Q: What does PBEsol + non-self-consistent spin-orbit coupling on rescaled r²SCAN geometries give for a freestanding 1.09-nm-thick (111)-oriented thin film of RuSi (ruthenium monosilicide) [Pm-3m] (13 atomic planes, both outermost planes Si, [10-1] transport at 300 K) (remark: not checked against measurements)?
A: The conductivity relative to bulk at the same constant relaxation time is 0.916.

Q: What does RPBE on rescaled r²SCAN geometries give for a free-standing 1.55 nm thick (111) film of NiSi2 [Fm-3m] (15 atomic layers, both faces Si-terminated and cut 0.78 Å above the next Ni layer, 300 K, current along [10-1]) (remark: not checked against measurements)?
A: The conductivity relative to bulk at the same constant relaxation time is 0.788.